r2SCAN run on Rb₂Si₂O₅ (P4̄3m) finished: shear modulus μ = 12 GPa, Young's modulus = 32 GPa [experimental value: Rb2Si2O5 (amorphous): shear modulus = 13.9 GPa]
r2SCAN+rVV10 run on Na₂PrAsSeS₃ (P2₁) finished: shear modulus μ = 22 GPa, Young's modulus = 53 GPa
r2SCAN run on DyNiGa4 (Cmcm) finished: shear modulus μ = 53 GPa, Young's modulus = 136 GPa
r2SCAN run on NiPt₃Si₄ (P2₁/m) finished: shear modulus μ = 84 GPa, Young's modulus = 219 GPa
r2SCAN run on RuAs₄ (P1̄) finished: shear modulus μ = 80 GPa, Young's modulus = 195 GPa
r2SCAN+rVV10 run on Tl2GeS4 (P21/c) finished: shear modulus μ = 9 GPa, Young's modulus = 23 GPa
r2SCAN run on ordered K₃Ta₁.₅Nb₁.₅O₁₂B₂ (Pm) finished: shear modulus μ = 56 GPa, Young's modulus = 149 GPa
r2SCAN run on ordered Rb₀.₂₅K₀.₇₅HgSbTe₂.₅Se₀.₅ (P1) finished: shear modulus μ = 8 GPa, Young's modulus = 20 GPa
r2SCAN run on LuScPd4SnGe (P4/mmm) finished: shear modulus μ = 29.4 GPa, Young's modulus = 82.2 GPa
r2SCAN run on Sc2Mg5N (R-3m) finished: shear modulus μ = 19 GPa, Young's modulus = 52 GPa
r2SCAN run on Ca₆RuBi₂ (P2₁/c) finished: shear modulus μ = 12 GPa, Young's modulus = 31 GPa
r2SCAN run on ScSe2 (Pnma) finished: shear modulus μ = 20 GPa, Young's modulus = 53 GPa
PBEsol run on ZrN (P63/mmc) finished: shear modulus μ = 160 GPa, Young's modulus = 399 GPa [experimental value: ZrN (NaCl type, Fm-3m): shear modulus = 159 GPa; ZrN (fcc, Fm-3m): Young's modulus = 495 GPa]
r2SCAN+rVV10 run on ZnBe₂Te₃ (I4̄m2) finished: shear modulus μ = 35 GPa, Young's modulus = 88 GPa
r2SCAN run on NiIrSi (F4̄3m) finished: shear modulus μ = 88 GPa, Young's modulus = 234 GPa
r2SCAN run on YCuZnAsP (P3m1) finished: shear modulus μ = 44 GPa, Young's modulus = 113 GPa
r2SCAN+U run on antipovite (Cu₅O₂(PO₄)₂) finished: shear modulus μ = 44 GPa, Young's modulus = 111 GPa
r2SCAN run on Mg₃TiNi₂ (Fd3̄m) finished: shear modulus μ = 53 GPa, Young's modulus = 132 GPa
r2SCAN run on PdSiSe (Pca21) finished: shear modulus μ = 61 GPa, Young's modulus = 156 GPa
r2SCAN run on Cs₆ZnTl₆Ge₆ (R3̄) finished: shear modulus μ = 4 GPa, Young's modulus = 11 GPa
r2SCAN+U run on Fe₂VF₆ (P4₂/mnm) finished: shear modulus μ = 33 GPa, Young's modulus = 91 GPa
r2SCAN+rVV10 run on ordered In₀.₂Al₀.₈As (I4̄m2) finished: shear modulus μ = 41 GPa, Young's modulus = 103 GPa
r2SCAN run on Hg₂VO₃ (C2/m) finished: shear modulus μ = 11 GPa, Young's modulus = 31 GPa
r2SCAN run on SrPbLa₂Ni₂Ru₂O₁₂ (P1) finished: shear modulus μ = 60 GPa, Young's modulus = 160 GPa